Relaxed structures from a DFT study of CO2 adsorbed on Si-terminated tetragonal MoSi2(112) precovered with 12.1 O per nm²

They can include metastable forms and reference structures, such as a clean host or a free molecule. Learned potentials proposed many of the starting structures, and made any amorphous part.

A slab (CMo24O17Si60), relaxed in rev-vdW-DF2 with the first 48 atoms held:
102
Lattice="12.8556 0 0 -3.222 9.6417 0 0 0 25" pbc="T T F"
Si 3.178 3.18 6
Si 9.606 3.18 6
Si -0.039 6.394 6
Si 6.389 6.394 6
Si 3.172 9.608 6
Si 9.6 9.608 6
Si 5.609 2.397 6.673
Si 12.036 2.397 6.673
Si 2.392 5.611 6.673
Si 8.82 5.611 6.673
Si -0.825 8.825 6.673
Si 5.603 8.825 6.673
Mo 1.581 1.583 7.321
Mo 8.009 1.583 7.321
Mo 4.793 4.797 7.321
Mo 11.22 4.797 7.321
Mo 1.576 8.011 7.321
Mo 8.004 8.011 7.321
Si 3.982 0.769 7.968
Si 10.41 0.769 7.968
Si 0.765 3.983 7.968
Si 7.193 3.983 7.968
Si 3.977 7.197 7.968
Si 10.404 7.197 7.968
Si 3.196 3.199 8.641
Si 9.624 3.199 8.641
Si -0.02 6.413 8.641
Si 6.407 6.413 8.641
Si 3.191 9.627 8.641
Si 9.619 9.627 8.641
Mo 5.597 2.385 9.289
Mo 12.024 2.385 9.289
Mo 2.38 5.599 9.289
Mo 8.808 5.599 9.289
Mo -0.836 8.813 9.289
Mo 5.591 8.813 9.289
Si 1.57 1.571 9.937
Si 7.997 1.571 9.937
Si 4.781 4.785 9.937
Si 11.209 4.785 9.937
Si 1.564 7.999 9.937
Si 7.992 7.999 9.937
Si 4 0.787 10.609
Si 10.428 0.787 10.609
Si 0.784 4.001 10.609
Si 7.212 4.001 10.609
Si 3.995 7.215 10.609
Si 10.423 7.215 10.609
Mo 6.384 0.001 11.186
Mo 3.214 3.197 11.211
Mo 9.601 3.185 11.171
Mo -0.041 6.409 11.267
Mo -3.205 9.605 11.277
Mo 6.406 6.426 11.407
Si 2.436 5.576 11.938
Si -0.753 8.742 11.891
Si 5.61 2.317 12.029
Si 12.003 2.365 12.015
Si 8.798 5.548 11.994
Si 5.518 8.873 12.016
Si 11.219 4.69 12.425
Si 8.096 1.649 12.517
Si 1.638 1.752 12.48
Si 1.623 8.18 12.542
Si 8.069 8.064 12.636
Si 4.864 4.849 12.663
Mo 10.419 0.76 13.075
Mo 0.784 4.031 13.112
Mo 3.845 7.28 13.115
Mo 3.926 0.835 13.222
Mo 7.23 3.936 13.2
Mo 10.415 7.079 13.266
Si -0.349 5.985 13.894
Si -2.355 9.457 13.89
Si 6.296 6.682 14.158
O 4.882 5.728 14.312
Si 2.155 5.913 14.467
Si 5.492 2.645 14.624
Si 9.076 5.448 14.684
O -0.75 9.571 14.747
O -0.213 0.753 14.76
O 3.777 2.636 14.801
O 9.027 3.757 14.86
O 7.403 5.611 14.85
O 3.877 9.044 14.852
Si 5.577 9.46 14.867
Si 9.895 2.271 15.018
Si -0.071 2.46 15.03
O 0.603 6.917 15.045
Si 5.592 0.152 15.118
Si 2.291 3.462 15.06
O 6.151 7.921 15.265
C -2.22 7.05 15.448
Si -0.009 8.385 15.631
O 6.005 1.606 15.827
O 11.316 2.735 15.773
O 2.642 4.957 15.757
O 9.06 1.101 15.94
O 1.275 2.575 16.047
O 9.852 6.172 16.083
O -1.395 7.678 16.329
O 1.353 9.003 16.267

A slab (Mo24O15Si60), relaxed in rev-vdW-DF2 with the first 48 atoms held:
99
Lattice="12.8556 0 0 -3.222 9.6417 0 0 0 25" pbc="T T F"
Si 3.178 3.18 6
Si 9.606 3.18 6
Si -0.039 6.394 6
Si 6.389 6.394 6
Si 3.172 9.608 6
Si 9.6 9.608 6
Si 5.609 2.397 6.673
Si 12.036 2.397 6.673
Si 2.392 5.611 6.673
Si 8.82 5.611 6.673
Si -0.825 8.825 6.673
Si 5.603 8.825 6.673
Mo 1.581 1.583 7.321
Mo 8.009 1.583 7.321
Mo 4.793 4.797 7.321
Mo 11.22 4.797 7.321
Mo 1.576 8.011 7.321
Mo 8.004 8.011 7.321
Si 3.982 0.769 7.968
Si 10.41 0.769 7.968
Si 0.765 3.983 7.968
Si 7.193 3.983 7.968
Si 3.977 7.197 7.968
Si 10.404 7.197 7.968
Si 3.196 3.199 8.641
Si 9.624 3.199 8.641
Si -0.02 6.413 8.641
Si 6.407 6.413 8.641
Si 3.191 9.627 8.641
Si 9.619 9.627 8.641
Mo 5.597 2.385 9.289
Mo 12.024 2.385 9.289
Mo 2.38 5.599 9.289
Mo 8.808 5.599 9.289
Mo -0.836 8.813 9.289
Mo 5.591 8.813 9.289
Si 1.57 1.571 9.937
Si 7.997 1.571 9.937
Si 4.781 4.785 9.937
Si 11.209 4.785 9.937
Si 1.564 7.999 9.937
Si 7.992 7.999 9.937
Si 4 0.787 10.609
Si 10.428 0.787 10.609
Si 0.784 4.001 10.609
Si 7.212 4.001 10.609
Si 3.995 7.215 10.609
Si 10.423 7.215 10.609
Mo 3.222 3.205 11.223
Mo 9.611 3.177 11.167
Mo 3.166 9.639 11.184
Mo 9.615 9.612 11.19
Mo -0.034 6.425 11.252
Mo 6.408 6.427 11.405
Si 5.597 2.3 12.035
Si 12.054 2.371 12.013
Si 8.82 5.539 11.95
Si 2.409 5.603 11.981
Si -0.843 8.792 11.993
Si 5.542 8.874 11.989
Si -1.581 4.733 12.425
Si 8.109 1.645 12.504
Si 1.652 1.727 12.506
Si 8.115 8.077 12.589
Si 1.599 8.182 12.552
Si 4.87 4.842 12.658
Mo 10.445 0.761 13.033
Mo 0.792 4.054 13.133
Mo 3.861 7.304 13.105
Mo 7.256 3.943 13.182
Mo 10.433 7.074 13.181
Mo 3.929 0.818 13.277
Si -0.407 6.01 14.117
Si 6.329 6.638 14.125
O 4.88 5.742 14.29
Si 9.101 5.397 14.479
Si -2.022 9.127 14.456
Si 5.52 2.652 14.581
Si 2.1 6.021 14.56
O 4.036 9.069 14.714
O 0.132 0.715 14.781
O 3.83 2.679 14.842
O 7.425 5.545 14.817
Si 5.71 9.447 14.824
O 9.12 3.731 14.871
Si 9.981 2.236 15.007
O -0.464 9.454 15.044
Si 5.769 0.168 15.06
Si 0.082 2.416 15.052
Si 2.36 3.539 15.087
O 0.658 6.841 15.22
O 6.25 7.893 15.213
O 6.171 1.653 15.733
O 11.433 2.611 15.748
O 2.71 5.024 15.768
O 9.167 1.057 15.934
O 1.375 2.65 16.1
O 1.832 8.918 16.235
Si 0.254 8.395 16.373
